DFT results

r²SCAN+rVV10 predicts that Bi3MgLa (Pbcm) has a nearest neighbours (Mg–Bi) of 3.07 Å, a nearest neighbours (Bi–Bi) of 3.21 Å and a nearest neighbours (La–Bi) of 3.34 Å. r²SCAN gives SnPbRa (P3m1) a nearest neighbours (Pb–Sn) of 3.05 Å and a nearest neighbours (Ra–Sn) of 3.60 Å. r²SCAN predicts that SnAu2Sb (P4/mmm) has a nearest neighbours (Au–Sb) of 2.85 Å and a nearest neighbours (Au–Sn) of 2.85 Å. r²SCAN predicts that Pd8NiMn2 (C2/m) has a nearest neighbours (Mn–Pd) of 2.66 Å and a nearest neighbours (Ni–Pd) of 2.67 Å. r²SCAN predicts that Al3Ru2La3 (C2/m) has a nearest neighbours (Ru–Al) of 2.54 Å, a nearest neighbours (La–Ru) of 2.57 Å and a nearest neighbours (Al–Al) of 3.35 Å. r²SCAN predicts that ReCaRa2O6 (Fm-3m) has a nearest neighbours (Re–O) of 1.92 Å, a nearest neighbours (Ca–O) of 2.31 Å and a nearest neighbours (Ra–O) of 3.00 Å. r²SCAN+U gives Ti3FeBaNa2KSi4O18 (P1) a nearest neighbours (Si–O) of 1.61 Å, a nearest neighbours (Ti–O) of 1.72 Å, a nearest neighbours (Fe–O) of 1.91 Å, a nearest neighbours (Na–O) of 2.29 Å, a nearest neighbours (K–O) of 2.72 Å and a nearest neighbours (Ba–O) of 2.74 Å. r²SCAN gives Ce2YbPdPt2Sn3 (Amm2) a nearest neighbours (Pd–Sn) of 2.79 Å, a nearest neighbours (Pt–Sn) of 2.85 Å, a nearest neighbours (Ce–Pt) of 3.05 Å and a nearest neighbours (Yb–Pt) of 3.09 Å. r²SCAN+rVV10 predicts that Ba3Ta2S8 (R-3m) has a nearest neighbours (Ta–S) of 2.26 Å and a nearest neighbours (Ba–S) of 3.03 Å. r²SCAN+rVV10 gives C16H20Br6N6O2Re (P-1) a nearest neighbours (Re–Br) of 2.51 Å. r²SCAN gives InZn4Ag3La2 (P-4m2) a nearest neighbours (Ag–Zn) of 2.56 Å, a nearest neighbours (Zn–In) of 2.70 Å and a nearest neighbours (La–Ag) of 3.36 Å. r²SCAN gives In2PdEu (Cmcm) a nearest neighbours (Pd–In) of 2.78 Å and a nearest neighbours (Eu–Pd) of 2.98 Å. r²SCAN predicts that Al2Zn3Ag4 (P-1) has a nearest neighbours (Zn–Zn) of 2.71 Å and a nearest neighbours (Ag–Al) of 2.73 Å. r²SCAN+U gives NiLiK3O4 (C2/c) a nearest neighbours (Ni–O) of 1.80 Å, a nearest neighbours (Li–O) of 1.88 Å and a nearest neighbours (K–O) of 2.65 Å. r²SCAN predicts that Mn2Pd8Ga (Immm) has a nearest neighbours (Mn–Pd) of 2.59 Å and a nearest neighbours (Pd–Ga) of 2.60 Å. r²SCAN predicts that SnTa3C2 (P63/mmc) has a nearest neighbours (Ta–C) of 2.18 Å and a nearest neighbours (Ta–Sn) of 2.98 Å. r²SCAN gives Zn2SrSi2 (P21/m) a nearest neighbours (Zn–Si) of 2.46 Å and a nearest neighbours (Sr–Zn) of 3.21 Å. r²SCAN+rVV10 predicts that BaCaAg2Sb2 (P-3m1) has a nearest neighbours (Ag–Sb) of 2.77 Å, a nearest neighbours (Ca–Ag) of 3.24 Å and a nearest neighbours (Ba–Sb) of 3.57 Å. r²SCAN predicts that Sr2LaPd (Cmcm) has a nearest neighbours (La–Pd) of 2.82 Å and a nearest neighbours (Sr–Pd) of 3.28 Å. r²SCAN gives Zn2NaRb7O6 (P-1) a nearest neighbours (Zn–O) of 1.88 Å, a nearest neighbours (Na–O) of 2.36 Å and a nearest neighbours (Rb–O) of 2.66 Å. r²SCAN gives RhZr2Y (P4mm) a nearest neighbours (Zr–Rh) of 2.80 Å, a nearest neighbours (Y–Rh) of 3.00 Å and a nearest neighbours (Zr–Zr) of 3.14 Å. r²SCAN predicts that CuIrY (Imma) has a nearest neighbours (Cu–Cu) of 2.47 Å, a nearest neighbours (Ir–Cu) of 2.63 Å and a nearest neighbours (Y–Ir) of 2.98 Å. r²SCAN predicts that HfPu2UN4 (P2/m) has a nearest neighbours (Hf–N) of 2.24 Å, a nearest neighbours (U–N) of 2.31 Å and a nearest neighbours (Pu–N) of 2.51 Å. r²SCAN+rVV10 predicts that AgRaBr3 (C2/m) has a nearest neighbours (Ag–Br) of 2.64 Å and a nearest neighbours (Ra–Br) of 3.30 Å.